{"formula": "Ba2TiRuO6", "sg": "I4/mmm", "case": "Sr substituting for Ba, 1 in 6", "xc": "BEEF-vdW", "remark": "doubtful: it includes the strain energy of another functional's geometry", "ΔE_sub [eV]": -0.1}
{"formula": "D022 VAl3", "case": "Ru_Al defect (site 2 of 2), 1 in 27", "xc": "r²SCAN+SOC", "remark": "doubtful: it includes the strain energy of another functional's geometry", "ΔE_sub [eV]": 0.7}
{"formula": "In7As5Sb2", "sg": "I-4m2, No. 119", "case": "Pb_In defect (site 4 of 4), 1 in 14", "xc": "SevenNet-l3i5 (machine-learned potential)", "ΔE_sub [eV]": 0.7}
{"formula": "CoNi3Al2", "sg": "P4mm, No. 99", "case": "Ga_Al defect (next to 4 Co and 4 Ni), 1 in 8", "xc": "MACE-MPA-0 (machine-learned potential)", "ΔE_sub [eV]": 0.5}
{"formula": "Hf4C2AsTe", "sg": "P-6m2, No. 187", "case": "Zr_Hf defect (site 1 of 2), 1 in 16", "xc": "DFT (PBEsol)", "ΔE_sub [eV]": -0.2}
{"formula": "Ni6Sn7Bi", "sg": "Pm, No. 6", "case": "Ga_Sn defect (site 5 of 7), 1 in 14", "xc": "PET-OMAD-S (machine-learned potential)", "ΔE_sub [eV]": 0.1}
{"formula": "Ag2Al2SSe3", "sg": "C2, No. 5", "case": "Te_S defect, 1 in 4", "xc": "SCAN+rVV10", "remark": "doubtful: it includes the strain energy of another functional's geometry", "ΔE_sub [eV]": 1.4}
{"formula": "Sr3TaGa2O9", "sg": "P-3m1", "case": "Si substituting for Ga, 1 in 4", "xc": "HSE06 hybrid DFT", "ΔE_sub [eV]": -5.1}
{"formula": "hexagonal Sb2Te", "sg": "P-3m1, No. 164", "case": "Sn_Sb defect (site 1 of 3), 1 in 24", "xc": "r²SCAN+D3(BJ)", "ΔE_sub [eV]": 0.1}
{"formula": "Zn2Ga", "sg": "I4/mmm, No. 139", "case": "Ge_Ga defect, 1 in 9", "xc": "WC", "remark": "doubtful: it includes the strain energy of another functional's geometry", "ΔE_sub [eV]": 0.7}
{"formula": "FrTlCl3", "sg": "Fm-3m", "case": "Ga substituting for Tl (site 1 of 2), 1 in 8", "xc": "PET-MAD-S 1.6 (machine-learned potential)", "ΔE_sub [eV]": -1.3}
{"formula": "Ta3Ru4Al", "sg": "P4/mmm, No. 123", "case": "Ge_Al defect, 1 in 4", "xc": "r2SCAN meta-GGA", "ΔE_sub [eV]": 1.4}